Ba4RhPt (C2/c); r2SCAN+rVV10; plasma frequency 1.89 eV; RMS Fermi velocity 3.42 ×10⁵ m/s; bulk resistivity × electron mean free path 51.2 ×10⁻¹⁶ Ω m²; smallest intraband plasma frequency 1.59 eV; largest principal plasma frequency 2.10 eV; ρ × λ (best axis) 42.8 ×10⁻¹⁶ Ω m²